Calculated properties

Al7BN8 in Cm, Ta_B, ordered alloy
functional: HSE06
remark: spin-orbit coupling matters here, and is left out; less sure for a partly filled d or f shell; a charge may not be stable; the carriers may be the host's own; the host's gap may be too narrow
(0/-) thermodynamic transition level above the valence band edge: 4.75 eV
(0/-) thermodynamic transition level below the conduction band edge: 0.30 eV
(-/2-) thermodynamic transition level above the valence band edge: 4.91 eV
(-/2-) thermodynamic transition level below the conduction band edge: 0.15 eV

2H-MoSe2 in P6_3/mmc, Cu_i
functional: r2SCAN+rVV10 with HSE06 band edges + a hydrogenic model with r2SCAN's band mass
remark: a lower state may be missing; less sure for a partly filled d or f shell
(+/0) thermodynamic transition level above the valence band edge: 1.34 eV
(+/0) thermodynamic transition level below the conduction band edge: 0.05 eV

oxygen interstitial (O_i) in amorphous Ga2O3, site where the 0 charge state forms a peroxide anion, each O coordinated to two Ga, at 1.95 and 2.01 Å for one O and 2.02 and 2.13 Å for the other
functional: r2SCAN
remark: a learned potential made the glass; not checked against measurements, and a related check on crystals missed; one site in one model
(0/2-) thermodynamic transition level above the valence band edge: 1.04 eV

substitutional Co on the W site in freestanding 2H-WSe2 monolayer
functional: HSE06
remark: such values missed their lab check
(+/0) thermodynamic transition level above the valence band edge: 0.28 eV
(+/0) thermodynamic transition level below the conduction band edge: 1.79 eV
(+1/0) charge transition level relative to the vacuum level: -5.19 eV
(0/-) thermodynamic transition level above the valence band edge: 0.99 eV
(0/-) thermodynamic transition level below the conduction band edge: 1.08 eV
(0/-1) charge transition level relative to the vacuum level: -4.48 eV

InAl7N8 in Cm, Si on In's site, an ordered alloy
functional: DD-RSH-CAM + a hydrogenic model with r2SCAN's band mass
remark: this method missed its lab check
(+/0) thermodynamic transition level above the valence band edge: 5.17 eV
(+/0) thermodynamic transition level below the conduction band edge: 0.05 eV

cubic SrTiO3 in Pm-3m, Cl_O
functional: r2SCAN with HSE06 band edges + a hydrogenic model with r2SCAN's band mass
remark: the host's gap is unsure; this method missed its lab check
(+/0) thermodynamic transition level above the valence band edge: 3.33 eV
(+/0) thermodynamic transition level below the conduction band edge: 0.00 eV

freestanding monolayer 2H-MoS2 under 2% biaxial tension with one S vacancy
functional: rev-vdW-DF2
remark: such values missed their lab check
(0/-) thermodynamic transition level above the valence band edge: 1.36 eV
(0/-) thermodynamic transition level below the conduction band edge: -0.05 eV
(0/-1) charge transition level relative to the vacuum level: -4.70 eV

wurtzite BeO, Ga_Be
functional: DD-RSH-CAM
remark: an unsure finite-size correction; the host's gap may be too wide; this method missed its lab check
(3-/5-) thermodynamic transition level above the valence band edge: 11.27 eV
(3-/5-) thermodynamic transition level below the conduction band edge: 0.41 eV

MgO in Fm-3m, Zn_Mg
functional: r2SCAN with HSE06 band edges + a polaron self-interaction correction
remark: may be too deep; the host's gap may be too narrow
(+/0) thermodynamic transition level above the valence band edge: 0.94 eV
(+/0) thermodynamic transition level below the conduction band edge: 5.60 eV

C in Fd-3m, interstitial Pd
functional: DD-RSH-CAM
remark: a lower state may be missing; not converged with the cell's size; less sure for a partly filled d or f shell; this method missed its lab check
(2+/+) thermodynamic transition level above the valence band edge: 0.61 eV
(2+/+) thermodynamic transition level below the conduction band edge: 4.94 eV
(+/0) thermodynamic transition level above the valence band edge: 1.34 eV
(+/0) thermodynamic transition level below the conduction band edge: 4.22 eV
(0/-) thermodynamic transition level above the valence band edge: 3.36 eV
(0/-) thermodynamic transition level below the conduction band edge: 2.19 eV

InGaZnO4 in P2/m, Ir on Ga's site, with its cations ordered, net spin 1 μB at charge +1 and 2 μB at charge 0
functional: DD-r2SCAN
(+/0) thermodynamic transition level above the valence band edge: 2.63 eV
(+/0) thermodynamic transition level below the conduction band edge: 1.45 eV

zinc blende Si0.5Ge0.5, Cd_Si, ordered-alloy cell, N↑ − N↓ equivalent to 1 μB with defect charge -1 and 0 μB with defect charge -2
functional: HISS
remark: this method missed its lab check
(-/2-) thermodynamic transition level above the valence band edge: 0.70 eV
(-/2-) thermodynamic transition level below the conduction band edge: 0.65 eV

2H-WS2 in P63/mmc, Mg on W's site
functional: DD-RSH-CAM
(0/-) thermodynamic transition level above the valence band edge: 0.31 eV
(0/-) thermodynamic transition level below the conduction band edge: 1.31 eV
(-/2-) thermodynamic transition level above the valence band edge: 0.96 eV
(-/2-) thermodynamic transition level below the conduction band edge: 0.66 eV

a-SiO2 of ordinary density, built by bond switching, containing one interstitial Na atom, cell average, taking the minimum-energy configuration from each cell
functional: DD-PBE0 on r2SCAN geometries
remark: not checked against measurements; the glass is a bond-switching model; charge or spin leaves the guest in some cells
(+/0) thermodynamic transition level above the valence band edge: 9.08 eV

cubic BAs in F-43m, C_i
functional: HSE06
remark: a lower state may be missing; this method missed its lab check
(+/0) thermodynamic transition level above the valence band edge: 0.79 eV
(+/0) thermodynamic transition level below the conduction band edge: 1.04 eV
(0/-) thermodynamic transition level above the valence band edge: 1.03 eV
(0/-) thermodynamic transition level below the conduction band edge: 0.80 eV

single interstitial Cu atom in a-Ta3N5, cell average, taking the minimum-energy configuration from each cell
functional: DD-PBE0 on r2SCAN geometries
remark: not checked against measurements; a learned potential made the glass
(2+/+) thermodynamic transition level above the valence band edge: 0.63 eV

B4C in Cm, Fe_i
functional: G₀W₀@r2SCAN + r2SCAN relaxation energies
remark: a lower state may be missing; less sure for a partly filled d or f shell; the host's gap may be too narrow; not converged with the cell's size; not checked against measurements
(-/2-) thermodynamic transition level above the valence band edge: 3.53 eV

zinc blende InAs, Re_In
functional: r2SCAN+rVV10 with HSE06 band edges
remark: spin-orbit coupling matters here, and is left out; less sure for a partly filled d or f shell; this method missed its lab check
(+/0) thermodynamic transition level above the valence band edge: 0.40 eV
(+/0) thermodynamic transition level below the conduction band edge: 0.03 eV

Pb2ZrTiO6 in R3m, W on Zr's site
functional: r2SCAN with HSE06 band edges
remark: spin-orbit coupling matters here, and is left out; less sure for a partly filled d or f shell; a charge may not be stable; the host's gap is unsure
(2+/+) thermodynamic transition level above the valence band edge: 2.96 eV
(2+/+) thermodynamic transition level below the conduction band edge: 0.92 eV
(+/0) thermodynamic transition level above the valence band edge: 3.11 eV
(+/0) thermodynamic transition level below the conduction band edge: 0.77 eV

YAG (Y3Al5O12) in Ia-3d, interstitial P
functional: r2SCAN with HSE06 band edges
remark: a lower state may be missing; the guest may have taken a host atom's site; the host's gap may be too narrow
(-/3-) thermodynamic transition level above the valence band edge: 5.54 eV
(-/3-) thermodynamic transition level below the conduction band edge: 0.71 eV

ZB InP, Pt_In
functional: r2SCAN+rVV10 with HSE06 band edges
remark: spin-orbit coupling matters here, and is left out; less sure for a partly filled d or f shell
(+/0) thermodynamic transition level above the valence band edge: 0.46 eV
(+/0) thermodynamic transition level below the conduction band edge: 0.96 eV
(0/-) thermodynamic transition level above the valence band edge: 0.87 eV
(0/-) thermodynamic transition level below the conduction band edge: 0.54 eV

4H-SiC, Ta_i, net spin moment: 1 μB for charge 0, 0 μB for charge -1
functional: DD-r2SCAN
(0/-) thermodynamic transition level above the valence band edge: 2.95 eV
(0/-) thermodynamic transition level below the conduction band edge: 0.56 eV

zinc-blende GaAs in F-43m, B on Ga's site next to a vacancy of As, in its lowest form at each charge
functional: HSE06
(3+/+) thermodynamic transition level above the valence band edge: 0.17 eV

w-AlN, Hf_Al
functional: HSE06
remark: spin-orbit coupling matters here, and is left out; less sure for a partly filled d or f shell; a lower state may be missing; the host's gap may be too narrow; this method missed its lab check
(+/0) thermodynamic transition level above the valence band edge: 4.94 eV
(+/0) thermodynamic transition level below the conduction band edge: 0.66 eV